## rhombohedral silver fulminate (AgNCO), lithium-on-silver substitution, substitution level 1/6
CAM-B3LYP results
computed widest gap near the Fermi level: 7.614 eV
computed gap between filled and empty levels: 7.614 eV

## monoclinic ordered In₀.₈₇₅Ga₀.₁₂₅Se (space group Cm, No. 8), 2D sheet, thickness 1 layer
r²SCAN+D3(BJ) results
computed band gap: 2.0 eV

## monoclinic KCu₂NbSe₄ (space group Pm, No. 6), tellurium-on-selenium substitution (next to 1 Cu and 1 Nb), substitution level 1/16
HSE06 results
substitution energy: 0.6 eV

## ScNbO4 (space group C2/c), (010) surface, 5.2 Å film
r2SCAN results
remark: doubtful: the cells may differ in a second way, such as a distortion that only some of them made, so their differences needn't come from the stated change
surface energy: 1.1 J/m2

## HfZrCoAs, (100)-oriented slab, thickness: approx. 10 Å, indexing: ordered cell, substitution: P for outermost As
HSEsol results
density of states within about 0.2 eV of the Fermi level: 0.468 states/eV per atom
spin polarisation near the Fermi level: 27.15 %
largest spin moment on one atom: 0.958 μB

## monoclinic Ge₂PtS₂Te₂ (space group C2/m, No. 12)
HSE06+D3 results
mean spacing of the layers: 7.984 Å

## rhombohedral Al (space group R3̄m, No. 166), (112̄0) slab, thickness t = 11.4 Å
HSE06 results
remark: doubtful
work function: 4.2 eV
measured: Al (Fm-3m): work function 4.2 eV (average value)

## MgAgCu2, (100) film, about 10 Å thick ({110} on the underlying tetragonal axes), with In for the outermost Ag
PBEsol results
density of states within about 0.2 eV of the Fermi level: 0.322 states/eV per atom

## Sr2Pd (space group I4/mcm), (100) surface, 7.4 Å film
PBEsol results
density of states within about 0.2 eV of the Fermi level: 0.483 states/eV per atom

## orthorhombic CsLiHgSe₂ (space group Cmme, No. 67), gallium-on-mercury substitution, substitution level 1/6
PBEsol results
substitution energy: 0.5 eV

## trirutile MgTa₂O₆, antimony-on-tantalum substitution, substitution level 1/8
r²SCAN+D3(BJ)-ATM results
substitution energy: 5.3 eV

## monoclinic TaNb₂MoAs₈ (space group Pm, No. 6)
PET-OMat-S (machine-learned potential) results
formation energy: -0.4 eV/atom